First-principles data

Calculations on a (100)-oriented surface of ZrTi2In5 intermetallic (space group I4/mmm) (4.3 Å film) with HSE06 yield a N(E) within ~0.2 eV of E_F of 0.988 states/eV per atom.